{"compound": "beta-molybdenum digermanide", "system": "(100) facet, slab thickness = 8.2 Å", "method": "r2SCAN", "surface energy [J m⁻²]": 2.06}
{"compound": "Cu3In", "space_group": "P6_3/mmc", "system": "(0001) facet, slab thickness = 6.4 Å", "method": "PET-OMat-S (machine-learned potential)", "surface energy [J m⁻²]": 1.02}